DFT results

compound & space group & theory & result & observed \\
\hline
Hg2GeS4 & Pmn21 & DFT-HSE06 & calculated direct band gap 2.12 eV & - \\
RbF3 & I4/mcm & DFT-HSE06 & calculated direct band gap 4.47 eV & - \\
tetragonal PbLi$_2$F$_4$ & I422 & DFT-HSE06 & calculated direct band gap 6.04 eV & - \\
tetragonal Ga$_2$BrF & I-4m2 & HSE06+D3 & calculated direct band gap 2.41 eV; mass density 3.66 g cm⁻³ & - \\
triclinic Ta$_2$KCsS$_6$ & P1 & DFT-HSE06 & calculated direct band gap 2.01 eV & - \\
monoclinic VO$_4$Cl & P2$_1$ & DFT-HSE06 & calculated direct band gap 2.76 eV & - \\
rhombohedral K$_2$MgTe$_2$O$_6$ & R-3m & r2SCANh & calculated direct band gap 5.10 eV; calculated band-gap energy (incl. SOC) 5.08 eV; mass density 4.13 g cm⁻³ & - \\
monoclinic AgNaAs$_2$Te$_4$ & C2/m & DFT-HSE06 & calculated direct band gap 0.80 eV & - \\
Zn2GaSbO6 & R3 & DFT-r2SCAN & calculated direct band gap 2.25 eV & - \\
monoclinic PbSeO$_3$ & P2$_1$/m & r2SCAN+rVV10 & calculated direct band gap 3.47 eV & band gap = 3.17 eV \\
monoclinic Sn$_2$KSe$_4$ & Cm & r2SCAN+rVV10 & calculated direct band gap 1.78 eV & - \\
hexagonal SnNaSb & P6$_3$mc & DFT-HSE06 & calculated direct band gap 0.85 eV & - \\